First-principles data

Formula	Theory	Remark	Result
Mo–ring bond cleavage in Mo(cyclo[CCHCHCHCHCH])(CO)3* on Mo(110) to give adsorbed Mo(CO)3 and adsorbed cyclo[CCHCHCHCHCH]	harmonic transition-state theory on optB88-vdW//rev-vdW-DF2	the same calculation in rev-vdW-DF2 missed its lab check on barriers	log10 of the forward rate constant in s⁻¹ (200 °C) 6.9; log10 of the forward rate constant in s⁻¹ (300 °C) 7.8; log10 of the forward rate constant in s⁻¹ (400 °C) 8.4; log10 of the backward rate constant in s⁻¹ (300 °C, per site at unit coverages) 5.8
elementary step IrCl(CO)3* + H* → Ir(CO)3* + HCl* on Al/Ir-terminated IrAl(110)	harmonic transition-state theory on rev-vdW-DF2	this method missed its lab check on barriers; an earlier saddle may be higher	log10 of the forward rate constant in s⁻¹ (200 °C, per site at unit coverages) 3.6; log10 of the forward rate constant in s⁻¹ (300 °C, per site at unit coverages) 5.4; log10 of the forward rate constant in s⁻¹ (400 °C, per site at unit coverages) 6.6; log10 of the backward rate constant in s⁻¹ (300 °C, per site at unit coverages) 10.7